{"compound": "Al5Ni4Ru", "space_group": "P4/mmm", "system": "Ga_Al center (site 3 of 3), 1 in 20", "method": "DFT-HSE06", "N(E) within ~0.4 eV of E_F [states/eV per atom]": 0.296}
{"compound": "Al3CuAu2Hf3", "space_group": "P-62m", "system": "(10-10) slab, 5.8 Å film", "method": "HISS", "work function Φ [eV]": 4.0}
{"compound": "Al5GaCo6", "space_group": "Cmmm", "method": "MACE-MPA-0 (machine-learned potential)", "softest optical mode frequency at q = 0 (negative if unstable) [1/cm]": 138.7}
{"compound": "Cd4ZnS4Te", "space_group": "Imm2", "method": "DFT (LDA)", "remark": "doubtful: it includes the strain energy of another functional's geometry", "E_f [eV/atom]": -0.6}
{"compound": "InTa2Se2S2", "space_group": "Cm", "method": "r2SCAN+SOC", "N(E) within ~0.4 eV of E_F [states/eV per atom]": 0.375}
{"compound": "ordered Ba0.5Sr0.25Ca0.25", "space_group": "P4mm", "system": "Mg_Ba center (next to 8 Ba, 4 Ca and 2 Sr), 1 in 16", "method": "DFT-HSE06", "substitutional energy [eV]": 0.4}
{"compound": "Mn2Fe", "space_group": "C2/c", "method": "MEAM (force field)", "Voigt–Reuss–Hill shear modulus [GPa]": 38.06, "VRH-averaged elastic modulus E [GPa]": 104.9, "ν_VRH": 0.378, "v_L (polycrystal) [km s⁻¹]": 5.077, "transverse elastic wave velocity in the polycrystal [km s⁻¹]": 2.250, "Debye temperature (elastic) [K]": 328.4}
{"compound": "SrV2O6", "space_group": "C2/m", "method": "AK13", "hole eff. mass (directional harmonic avg.) [m0]": 2.009}